First-principles data

compound; space group; case; theory; result
Ca2Rh3Al; R-3m; neutral Al-on-Ca antisite, 24-atom cell, from the pure elements; PET-OMat-S (machine-learned potential); defect formation energy 0.31 eV
L12 Ni3Si; -; Ru replacing Ni, 1 out of 24; HSE06 hybrid DFT; density of states within about 0.4 eV of the Fermi level 0.452 states/eV per atom
GeO; Pmn21, no. 31; nanosheet, 4-layer-thick film; HISS; ionization energy 5.64 eV
D019 Ti3Sn; P63/mmc; Ni substituting for Sn, 1 in 6; DFT (PBEsol); density of states within about 0.4 eV of the Fermi level 1.245 states/eV per atom